crystal & symmetry & case & theory & remark & result \\
\hline
ordered Sr₀.₅Ca₁.₅Ge & Pmc2₁, orthorhombic & H interstitial defect, Δμ at the growth limit of lowest defect ΔHf & r2SCAN with HSE06 band edges & - & formation energy with the Fermi level at midgap 0.58 eV \\
NaNbN₂(101̄1) & R3̄m, rhombohedral & top layer half a plane of Na, then N & r2SCAN meta-GGA & - & displacement of surface sodium atoms away from the middle of the slab 0.13 Å \\
WGe₂(100) & Pnma, orthorhombic & top layer Ge, then Ge and 2 W & r2SCAN meta-GGA & - & vacuum work function 4.96 eV \\
LaMgGe(100) & P4/nmm, tetragonal & top layer half a plane of LaMgGe, then LaMgGe & r2SCAN meta-GGA & - & vacuum work function 2.78 eV \\
SrCaSn & Pnma & La on Sr's site, in the growth that favours it most & r2SCAN with HSE06 band edges & - & formation energy with the Fermi level at midgap 0.00 eV \\
hexagonal La2O3 & P-3m1 & F on O's site next to Sr on La's site & HSE06 hybrid DFT & the host may rearrange around Sr_La(+1) & complex binding energy (positive if bound) for Fermi level at the host's own trapped hole's level -0.02 eV \\
AgCSO₃F₃ & R3̄, rhombohedral & - & r2SCAN+rVV10 & - & energy cost of exfoliation per unit area (ΔE_exf) 9.3 meV/Å²; energy cost per atom of exfoliating a layer 12 meV per atom; monolayer ionization energy 6.86 eV; χ (monolayer) 3.53 eV \\
Cu₂CdSiTe₂S₂ & Fmm2, orthorhombic & F substitutional on Te, Δμ at the growth limit of lowest defect ΔHf & r2SCAN with HSE06 band edges & - & formation energy with the Fermi level at midgap 1.26 eV \\
GaN & - & Li substitutional on Ga complexed with a C substitutional on N & HSE06 hybrid DFT & C_N–Li_Ga(+3) can rearrange into a lower defect; C_N–Li_Ga can rearrange into a lower defect & metastable (4+/3+) charge transition level above the VBM 0.01 eV; metastable (4+/3+) charge transition level below the CBM 3.19 eV; metastable (3+/2+) charge transition level above the VBM 1.58 eV; metastable (3+/2+) charge transition level below the CBM 1.61 eV \\
Cu₂CdGeTe₄ & I4̄2m, tetragonal & N substitutional on Te & DD-RSH-CAM & - & (0/-) charge transition level above the VBM 0.04 eV; (0/-) charge transition level below the CBM 0.77 eV \\
ordered HgTe₀.₈Se₀.₂(112̄0) & R3m, rhombohedral & top layer Hg₅Te₄Se, then Hg₅Te₄Se & r2SCAN+rVV10 & - & isotropic surface stress f (tensile positive) 0.3 N/m \\
rutile SnO₂ & - & H interstitial defect, Δμ at the growth limit of lowest defect ΔHf & r2SCAN with HSE06 band edges & - & formation energy with the Fermi level at midgap -0.46 eV \\
LaFe₂Si₂(001) & I4/mmm, tetragonal & top layer Si, then 2 Fe and, on the other side, top layer La, then Si & r2SCAN meta-GGA & - & averaged surface energy E_surf 1.50 J/m2; directionally averaged mean tensile surface stress f 0.2 N/m \\
β-ZnP₂ & - & Se substitutional on P, Wyckoff site 4e at 0.38, 0.57, 0.72, growth conditions giving the lowest defect formation energy & r2SCAN with HSE06 band edges & - & defect formation energy of the +1 charge state for EF at the valence band edge 0.91 eV; defect formation energy of the 0 charge state for EF at the valence band edge 1.56 eV; defect formation energy of the -1 charge state for EF at the valence band edge 2.60 eV \\
Y₀.₆₂₅La₀.₃₇₅ScO₃ & Pnma, orthorhombic & statistically disordered mixed crystal & HSE06 hybrid DFT & - & calculated E_gap with SO coupling 6.03 eV; calculated bandgap bowing coefficient b 0.45 eV \\
Pt₂NiGe(010) & Fmmm, orthorhombic & top layer half a plane of Pt, then Ni & r2SCAN meta-GGA & - & isotropic surface stress f (tensile positive) 0.2 N/m \\